DFT results

According to r2SCAN meta-GGA, cubic NbAu₂ (space group #227) has a formation energy from the elements of 0.33 eV/atom.